Within HSE06 hybrid DFT, Si-site Ge adjacent to Si-site B in beta-Si3N4 (charge 0, spin 1/2, about Cs symmetry, nucleus: Si with 4 N at 1.70 to 1.81 Å, 1.81 Å from the atom with the most spin) (remark: the isotropic part lacks core polarization) is found to have a ²⁹Si HFC Axx (principal value of smallest magnitude) of 25.1 MHz, a ²⁹Si A-tensor principal component of second-largest magnitude of 25.4 MHz and a largest-magnitude principal component of A(²⁹Si) of 26.2 MHz.

A Zn atom (bonded to 4 O; 3.39 Å from the defect) at an O vacancy holding one H (charge +1; as H on metal; the missing O was bonded to 2 In and 2 Zn; nearest metals Zn at 2.0 Å, Zn at 2.0 Å, In at 2.2 Å, In at 2.9 Å and Zn at 3.2 Å) in amorphous In-Zn-O with In:Zn = 1:5 was studied in r2SCAN meta-GGA (remark: such values missed their lab check; a learned potential made the glass), where its C_Q(⁶⁷Zn) equals 20.5 MHz and its quadrupolar asymmetry parameter ηQ equals 0.48.

The reaction NH3 → NH2* + H* (dissociative adsorption) on unpassivated Re(0001) surface (1.05 nm² slab cell) was studied in r²SCAN+rVV10 (remark: not checked against measurements), where its adsorption energy prior to reaction, negative for binding equals -1.23 eV, its reaction energy from separated reactants to product equals -1.67 eV and its reaction energy relative to the separated reactants, product at the best site found equals -1.72 eV.

F on O's site next to F on O's site in wurtzite BeO [P63mc] (charge 0) was studied in r2SCAN meta-GGA (remark: such values missed their lab check), where its initial-state ΔEB(O 1s), defective minus perfect crystal, for a single atom 2.4 Å from the defect centre (lower signed value of 2 site types there) equals -0.41 eV, its O 1s BE shift vs. defect-free bulk in the initial-state approximation (single atom 2.4 Å from the defect centre, higher-valued of 2 environments at this distance) equals -0.10 eV, its initial-state O 1s BE shift vs. pristine bulk (one atom, 3.0 Å from defect center) equals 0.08 eV, its initial-state O 1s BE shift vs. pristine bulk (one atom, 3.4 Å from defect center) equals 0.11 eV, its initial-state ΔEB(O 1s), defective minus perfect crystal, for a single atom 3.6 Å from the defect centre (lower signed value of 2 site types there) equals 0.02 eV and its O 1s BE shift vs. defect-free bulk in the initial-state approximation (single atom 3.6 Å from the defect centre, higher-valued of 2 environments at this distance) equals 0.12 eV.